formula, space group, case, method, remark, result
cubic BaNbO₃, -, -, DFT-r2SCAN, -, average phonon frequency of the Ba atoms 106 cm⁻¹; average phonon frequency of the Nb atoms 243 cm⁻¹; average phonon frequency of the O atoms 397 cm⁻¹
SrMg₂N₂, "P3̄m1, #164", at 300 K, DFT-r2SCAN, -, frequency at 50% cumulative lattice thermal conductivity for 100 nm grains 121 cm⁻¹; frequency at 90% cumulative lattice thermal conductivity for 100 nm grains 346 cm⁻¹
Ca2Sn, Pnma, at 600 K, DFT-r2SCAN, -, cubic force at classical thermal amplitudes (% of harmonic) 26; 4ph percentage of the scattering rate of heat-carrying modes 12; coherences' conductivity κC as a percentage of total lattice thermal conductivity 21
paramontroseite vanadium(IV) oxide, "Pnma, #62", -, r²SCAN+U, -, volume magnetization μ0M 0.36 T; spin polarization P at the Fermi energy 100 %
marcasite-type osmium diphosphide, -, at 300 K, DFT-r2SCAN, -, median mean free path of heat carriers 170 nm; median velocity of the phonons responsible for heat conduction 3.7 km/s; median relaxation time τ of the heat carriers 42 ps
lithium nitride hydride (Li₄NH), "I4₁/a, #88", hole transport, r²SCAN+SOC, -, thermoelectric power at 900 K and a carrier density of 1e+18 cm⁻³ 856 μV/K; thermoelectric power at 900 K and a carrier density of 1e+19 cm⁻³ 658 μV/K; thermoelectric power at 900 K and a carrier density of 1e+20 cm⁻³ 460 μV/K; thermoelectric power at 900 K and a carrier density of 1e+21 cm⁻³ 262 μV/K
CaGeSiO5, C2/c, at 300 K, DFT-r2SCAN, -, κL along a in a single 100 nm grain 4.6 W/(m K); lattice thermal conductivity κL of an individual 100 nm crystallite along the b axis 5.1 W/(m K); c-axis lattice thermal conductivity of a single 100 nm grain 4.6 W/(m K)
molybdenum dinitride (MoN₂), "P6̄m2, #187", electron carriers, HSE06+SOC, -, thermoelectric power at 900 K and a carrier density of 1e+18 cm⁻³ -659 μV/K; thermoelectric power at 900 K and a carrier density of 1e+19 cm⁻³ -465 μV/K; thermoelectric power at 900 K and a carrier density of 1e+20 cm⁻³ -276 μV/K; thermoelectric power at 900 K and a carrier density of 1e+21 cm⁻³ -145 μV/K
2H-molybdenum(IV) sulfide, "P6₃/mmc, #194", hole transport, r²SCAN+SOC, "The undoped crystal's own electrons and holes change the coefficient by 10 μV/K or more up to 10¹⁸ per cm³ at 900 K, and the second set's often at heavier doping and lower temperature too. Those values hang on the gap, and on giving electrons and holes the same relaxation time. r2SCAN usually makes a gap too narrow. HSE06 gives these bands a gap of 1.46 eV", thermoelectric power at 600 K and a carrier density of 1e+18 cm⁻³ 546 μV/K; thermoelectric power at 600 K and a carrier density of 1e+19 cm⁻³ 349 μV/K; thermoelectric power at 600 K and a carrier density of 1e+20 cm⁻³ 168 μV/K; thermoelectric power at 600 K and a carrier density of 1e+21 cm⁻³ 46 μV/K
CaCr2O4, Pmmn, -, r²SCAN+U, without LO-TO splitting, highest Γ-point phonon frequency 678 cm⁻¹
PbMn(SO₄)₂, "P4₃2₁2, #96", -, r²SCAN+U, -, vibrational free energy F_vib at T = 50 K 85 meV atom⁻¹; vibrational free energy F_vib at T = 100 K 83 meV atom⁻¹; vibrational free energy F_vib at T = 200 K 70 meV atom⁻¹; vibrational free energy F_vib at T = 298 K 52 meV atom⁻¹; vibrational free energy F_vib at T = 600 K -39 meV atom⁻¹; vibrational free energy F_vib at T = 1000 K -210 meV atom⁻¹
davidlloydite (Zn₃(AsO₄)₂·4H₂O), -, electron carriers, r²SCAN+SOC, -, thermoelectric power at 600 K and a carrier density of 1e+18 cm⁻³ -475 μV/K; thermoelectric power at 600 K and a carrier density of 1e+19 cm⁻³ -280 μV/K; thermoelectric power at 600 K and a carrier density of 1e+20 cm⁻³ -111 μV/K
Ba₇Pd(BO₃)₆, "R3̄, #148", at 600 K, DFT-r2SCAN, -, frequency at 50% cumulative lattice thermal conductivity for 100 nm grains 41 cm⁻¹; frequency at 90% cumulative lattice thermal conductivity for 100 nm grains 122 cm⁻¹
InCl, Cmcm, holes, HSE06+SOC, -, thermoelectric power at room temperature and a carrier density of 1e+18 cm⁻³ 453 μV/K; thermoelectric power at room temperature and a carrier density of 1e+19 cm⁻³ 260 μV/K; thermoelectric power at room temperature and a carrier density of 1e+20 cm⁻³ 98 μV/K; thermoelectric power at room temperature and a carrier density of 1e+21 cm⁻³ 13 μV/K
SrZnO2, P3121, at 300 K, DFT-r2SCAN, -, frequency at 50% cumulative lattice thermal conductivity for 100 nm grains 79 cm⁻¹; frequency at 90% cumulative lattice thermal conductivity for 100 nm grains 171 cm⁻¹
lead(IV) fluoride (PbF₄), "I4/mmm, #139", -, r²SCAN+rVV10, -, vibrational free energy F_vib at T = 50 K 44 meV atom⁻¹; vibrational free energy F_vib at T = 100 K 40 meV atom⁻¹; vibrational free energy F_vib at T = 200 K 23 meV atom⁻¹; vibrational free energy F_vib at T = 298 K -4 meV atom⁻¹; vibrational free energy F_vib at T = 600 K -126 meV atom⁻¹; vibrational free energy F_vib at T = 1000 K -345 meV atom⁻¹